DFT results

At the DFT-PBEsol level, a Ce atom occupying a vanadium lattice site (Ce_V) in VRh3 (#221) (1 out of 8) shows a density of states within about 0.4 eV of the Fermi level of 0.756 states/eV per atom. According to rMS-RPBEl, C15 NbCr2 (#227) has a density of states within about 0.4 eV of the Fermi level of 1.052 states/eV per atom.